Simulation summary

In0.5Ga0.5Sb/In0.25Al0.75Sb on In0.25Al0.75Sb(001) / HSE06 + SOC / conduction band step from In0.5Ga0.5Sb to In0.25Al0.75Sb: 0.771 eV / valence band step from In0.25Al0.75Sb to In0.5Ga0.5Sb: 0.376 eV / calculated energy gap of In0.5Ga0.5Sb: 0.271 eV / calculated energy gap of In0.25Al0.75Sb: 1.42 eV
SrF2 (110) on top of LaInO3 (100) / r²SCAN+rVV10 with HSE06 band edges / valence band step from LaInO3 to SrF2: -2.41 eV / conduction band step from LaInO3 to SrF2: 2.31 eV
BaMoO3 (100) deposited on NaCl (100) / r²SCAN+rVV10 with HSE06 band edges (remark: this method failed a lab check: a barrier's change between two metals on one substrate) / n-type barrier height: 2.18 eV / p-type barrier height: 4.50 eV
Ta (111) deposited on Ge (111), coincidence cell 2 / r²SCAN+rVV10 with HSE06 band edges (remark: this method failed a lab check: a barrier's change between two metals on one substrate) / n-type barrier height: 0.614 eV / p-type barrier height: 0.0568 eV; vs observed: Ta on Ge: Schottky barrier for electrons = 0.552 eV (n-type, sputtered, no nitrogen)
P3221 SiO2(10-11) on P-4m2 InGaAs2(100) [zincblende (110)], fit 2 / r²SCAN+rVV10 with HSE06 band edges / valence band step from InGaAs2 to SiO2: -3.52 eV / conduction band step from InGaAs2 to SiO2: 3.78 eV
GaN/Al0.8125In0.1875N, strained to GaN (0001) / HSE06 + SOC / conduction band step from GaN to Al0.8125In0.1875N: 0.309 eV / calculated energy gap of GaN: 3.22 eV / calculated energy gap of Al0.8125In0.1875N: 3.67 eV
Nb2Se (001) deposited on NaCl (100) / r²SCAN+rVV10 with HSE06 band edges (remark: this method failed a lab check: a barrier's change between two metals on one substrate) / n-type barrier height: 2.39 eV / p-type barrier height: 4.30 eV
ε-GaSe (0001)/rhombohedral MoS2 (0001) interface / r²SCAN+rVV10 / work of separation: 0.265 J/m^2 / shortest film–substrate distance: 3.54 Å / potential step due to the interface dipole: -0.0813 eV
NaCl (100) on top of AgAuF4 (100) / r²SCAN+rVV10 with HSE06 band edges / valence band step from AgAuF4 to NaCl: -0.235 eV / conduction band step from AgAuF4 to NaCl: 4.15 eV
Hf2Te in C2/m, no. 12 / r2SCAN meta-GGA / compression modulus: 85 GPa
SrS (100)/CsS (011) interface / r²SCAN+rVV10 / work of separation: 0.248 J/m^2 / shortest film–substrate distance: 3.43 Å / potential step due to the interface dipole: 0.743 eV
RbI (100)/La2SiO5 (100) interface / r²SCAN+rVV10 / work of separation: 0.661 J/m^2 / shortest film–substrate distance: 2.87 Å / potential step due to the interface dipole: 0.558 eV
Ti6BeGe2 in P-62m, no. 189 / r2SCAN meta-GGA / compression modulus: 133 GPa
Ti3CN in R3m, no. 160 / r²SCAN+rVV10 / formation enthalpy: -1.3 eV per atom
Y3Ni2RuAl3 in P-62m, no. 189 / r2SCAN meta-GGA / compression modulus: 101 GPa
HfSi (210) deposited on AlGaN2 (100) [wurtzite (11-20)] / r²SCAN+rVV10 with HSE06 band edges (remark: this method failed a lab check: a barrier's change between two metals on one substrate) / n-type barrier height: 1.67 eV / p-type barrier height: 2.71 eV